Simulation summary

Formula & Space group & System & Method & Remark & Result \\
\hline
GaAlS$_{3}$ & No. 9 & - & r²SCAN & - & S rms displacement from equilibrium along a, ⟨u_a²⟩^(1/2), at 298 K 0.105 Å; root-mean-square displacement of sulfur atoms along b at 298 K 0.103 Å; rms thermal displacement of S atoms parallel to c at 298 K 0.108 Å \\
FeRuTe4 & P2/m, No. 10 & hole transport & HSE06 + SOC & - & Seebeck coefficient S at T = 600 K and doping concentration 1e+18 cm⁻³ 510 μV K⁻¹; Seebeck coefficient S at T = 600 K and doping concentration 1e+19 cm⁻³ 314 μV K⁻¹; Seebeck coefficient S at T = 600 K and doping concentration 1e+20 cm⁻³ 139 μV K⁻¹; Seebeck coefficient S at T = 600 K and doping concentration 1e+21 cm⁻³ 42 μV K⁻¹ \\
Sr$_{2}$CaSe$_{3}$ & No. 164 & holes & HSE06 + SOC & - & Seebeck coefficient S at T = 600 K and doping concentration 1e+21 cm⁻³ 64 μV K⁻¹ \\
Rb3Tl2I5 & C2/m & interstitial Rb & HSE06 & further charges may be stable & (+1/0) charge transition level above the VBM 2.43 eV; (+1/0) charge transition level below the CBM 1.37 eV \\
Ti2Ir2In & P4/mbm & - & r²SCAN & - & electric field gradient V$_{zz}$ at Ir 10.6 ×10²¹ V/m²; η of the EFG at Ir 0.35 \\
ZnBe2Se3 & Cc & - & r²SCAN & - & hole-polaron mass m$_{pol}$ 0.71 m0 \\
Hf$_{2}$ZrIrAu$_{2}$Ga$_{3}$ & No. 38 & - & r²SCAN & - & electric field gradient V$_{zz}$ at Au -8.51 ×10²¹ V/m²; η of the EFG at Au 0.19; Au NQCC (absolute value) 113 MHz; highest nuclear quadrupole resonance frequency of gold 56.6 MHz \\
Ti$_{3}$Au$_{2}$Ga$_{3}$ & No. 71 & 197Au Mössbauer spectrum & r²SCAN & - & quadrupole splitting ΔE$_{Q}$ of Au 0.97 mm/s; electric field gradient V$_{zz}$ at Au 8.73 ×10²¹ V/m²; η of the EFG at Au 0.56 \\
EuPo & No. 225 & - & r2SCAN+U & - & Weiss constant θ -27 K \\
MgAu$_{4}$Zn$_{2}$ & No. 139 & - & r²SCAN & - & Au NQCC (absolute value) 314 MHz; highest nuclear quadrupole resonance frequency of gold 174 MHz \\
MgGeN$_{2}$ & No. 122 & Ni atom occupying a Mg lattice site & r2SCAN with HSE06 band edges & - & (+2/+1) charge transition level above the VBM 0.06 eV \\
Sr2P6O17 & P21 & Gd on Sr's site, site 2a at 0.19 0 0.38 & r2SCAN with HSE06 band edges & 4f levels left out & (+1/−1) charge transition level above the VBM 4.96 eV; (+1/−1) charge transition level below the CBM 2.53 eV \\